Computed values

compound & symmetry & theory & result & expt. \\
\hline
FeAl (iron monoaluminide) & #123 & DFT (r2SCAN) & theoretical density 5.44 g/cm³; formation energy with respect to competing phases 45 meV per atom; atomization energy per atom 4.33 eV/atom; total density of states (TDOS) at E$_{F}$ 0.50 per eV per atom & FeAl (Pm-3m): density 5.56 g/cm³ \\
Ga3SiCN3 & P3m1 & r²SCAN+rVV10 & theoretical density 5.50 g/cm³; formation energy with respect to competing phases 65 meV per atom; atomization energy per atom 5.12 eV/atom & - \\
Mn$_{3}$Os$_{13}$ & #38 & DFT (r2SCAN) & theoretical density 19.72 g/cm³; formation energy with respect to competing phases 135 meV per atom; atomization energy per atom 7.11 eV/atom; total density of states (TDOS) at E$_{F}$ 0.67 per eV per atom & - \\
Nb2Sn & P63/mmc & DFT (r2SCAN) & theoretical density 8.84 g/cm³; formation energy with respect to competing phases 154 meV per atom; atomization energy per atom 5.43 eV/atom; total density of states (TDOS) at E$_{F}$ 0.90 per eV per atom & - \\
ThTa$_{2}$O$_{7}$ & #74 & r²SCAN+rVV10 & theoretical density 8.14 g/cm³; formation energy with respect to competing phases 111 meV per atom; atomization energy per atom 7.67 eV/atom & - \\
Fe$_{7}$Ni$_{2}$ & #69 & DFT (r2SCAN) & theoretical density 8.11 g/cm³; formation energy with respect to competing phases 16 meV per atom; atomization energy per atom 4.71 eV/atom; total density of states (TDOS) at E$_{F}$ 0.70 per eV per atom & - \\
Hf2ZnC & Cmcm & DFT (r2SCAN) & theoretical density 11.54 g/cm³; formation energy with respect to competing phases 16 meV per atom; total density of states (TDOS) at E$_{F}$ 0.36 per eV per atom & - \\
ScTa5C5 & C2/m & DFT (r2SCAN) & theoretical density 12.65 g/cm³; formation energy with respect to competing phases 28 meV per atom; atomization energy per atom 8.16 eV/atom; total density of states (TDOS) at E$_{F}$ 0.27 per eV per atom & - \\
Cs$_{4}$IrO$_{4}$ & #12 & DFT (r2SCAN) & theoretical density 5.85 g/cm³; formation energy with respect to competing phases -72 meV per atom; atomization energy per atom 3.70 eV/atom & - \\
RhSbO4 & I41md & DFT (r2SCAN) & theoretical density 7.15 g/cm³; formation energy with respect to competing phases -43 meV per atom; atomization energy per atom 4.53 eV/atom & - \\
MgCoO$_{2}$ & #123 & r²SCAN+U & theoretical density 5.05 g/cm³; formation energy with respect to competing phases -3 meV per atom & - \\
La$_{3}$Au$_{3}$Bi$_{4}$ & #220 & DFT (r2SCAN) & theoretical density 10.90 g/cm³; formation energy with respect to competing phases -71 meV per atom; atomization energy per atom 4.05 eV/atom & - \\
CsCl-type nickel monosilicide & - & DFT (r2SCAN) & theoretical density 6.57 g/cm³; formation energy with respect to competing phases 240 meV per atom; atomization energy per atom 4.88 eV/atom; total density of states (TDOS) at E$_{F}$ 0.21 per eV per atom & NiSi (Pnma): density 5.99 g/cm³ \\
PrPtAl & P-62m & DFT (r2SCAN) & theoretical density 9.41 g/cm³; formation energy with respect to competing phases 26 meV per atom; total density of states (TDOS) at E$_{F}$ 0.62 per eV per atom & - \\
V$_{2}$C (vanadium hemicarbide) & #164 & r²SCAN+D4 & theoretical density 5.90 g/cm³; formation energy with respect to competing phases 13 meV per atom; total density of states (TDOS) at E$_{F}$ 0.35 per eV per atom & density 5.75 g/cm³ (Mo2C type, x-ray) \\
Gd4Mo4O11 & Pbam & DFT (r2SCAN) & theoretical density 8.02 g/cm³; formation energy with respect to competing phases -43 meV per atom; atomization energy per atom 6.57 eV/atom & - \\